First-principles data

Task: estimate the HSE result for ZrNbV2Ge2 (P4mm) (remark: without LO-TO splitting).
Answer: top optical phonon 346 cm-1

Q: What does PET-OMat-S (machine-learned potential) give for In6PAs3Sb2 (P3m1)?
A: The shear modulus (Hill average) is 19.62 GPa, the Young's modulus (Hill average) is 51.11 GPa, the elastic constant C11 is 72.70 GPa, the elastic constant C12 is 32.95 GPa, the elastic constant C13 is 22.05 GPa and the elastic constant C33 is 88.54 GPa.

Task: estimate the r²SCAN result for the lead germanide PbGe (P6<sub>3</sub>mc, hexagonal) (with the lattice vectors of SnGe).
Answer: density of states within about 0.2 eV of the Fermi level 0.063 states/eV per atom

Task: estimate the PET-OMat-S (machine-learned potential) result for Mg3Hg5S5Te3 (P3m1) (remark: without LO-TO splitting).
Answer: top optical phonon 345 cm-1

Task: estimate the GGA-PBEsol result for VNbMoP3 (R3).
Answer: density of states within about 0.2 eV of the Fermi level 0.488 states/eV per atom, shear modulus (Hill average) 129.5 GPa, Young's modulus (Hill average) 321.1 GPa, elastic constant C11 302.9 GPa, elastic constant C12 106.5 GPa and elastic constant C13 164.2 GPa

Task: estimate the r²SCAN result for Sr<sub>2</sub>La<sub>2</sub>NaLiS<sub>2</sub>Se<sub>4</sub> (Amm2, orthorhombic).
Answer: volume 26.9 Å³/atom

Q: What does GGA-PBEsol give for RbBa<sub>2</sub>O<sub>6</sub>At (R-3, rhombohedral)?
A: The volume is 18.2 Å³/atom.

Task: estimate the r2SCAN+D3(BJ)-ATM result for the lithium cadmium iodide Li<sub>2</sub>CdI<sub>4</sub> (P-42m, tetragonal) (+2.4% biaxial strain parallel to (001)).
Answer: theoretical smallest direct gap 3.070 eV